We ran rVV10 on hexagonal close-packed Al ((0001) in-plane biaxial strain of -1%) and found that its density of states within about 0.2 eV of the Fermi energy is 0.425 states/eV per atom, its mean Fermi speed is 14.85 10⁵ m/s and its avg. in-plane stress (+ = tension) is -0.877 GPa. When tetragonal cadmium telluride (CdTe) in #119 (at the lattice parameters of HgTe) is calculated with DFT (PBE) (remark: doubtful), the density of states within about 0.2 eV of the Fermi energy is 0.352 states/eV per atom.